crystal & symmetry & case & measured & theory & result \\
\hline
β-Al2TiO5 & Cmcm & temperature: 300 & thermal conductivity 2 W/(m K) & Boltzmann equation in the hybrid HSE06 & direction-averaged lattice thermal conductivity κ$_{lat}$ at 300 K from the HSE06 phonon BTE 11.71 W/mK; HSE06 lattice thermal conductivity along the least conductive direction at 300 K 10.2 W/mK; phonon ⟨Γ/ω⟩ at 300 K (HSE06, BTE) 2.86 %; coherence fraction κ$_C$/κ$_L$ at 300 K (HSE06, BTE) 7.58 % \\
BaMgSn2O6 & C2/m & temperature: 300 & - & Boltzmann equation in the hybrid HSE06 & direction-averaged lattice thermal conductivity κ$_{lat}$ at 300 K from the HSE06 phonon BTE 5.02 W/mK; HSE06 lattice thermal conductivity along the least conductive direction at 300 K 3.53 W/mK; lattice thermal conductivity anisotropy κ$_{max}$/κ$_{min}$ at 300 K (HSE06) 1.7; mean relative phonon linewidth at 300 K (HSE06) 1.9 %; coherence fraction κ$_C$/κ$_L$ at 300 K (HSE06, BTE) 4.20 % \\